{"compound": "Cs3Na3Sb2", "space_group": "P3m1", "method": "DFT-HSE06", "crystal density [g/cm3]": 3.330, "average nearest-neighbor distance ⟨dNN⟩ [Å]": 3.434, "unit-cell parameter a [Å]": 5.582, "unit-cell parameter c [Å]": 13.14, "mean first-shell distance ⟨R⟩ for the Sb site [Å]": 3.520}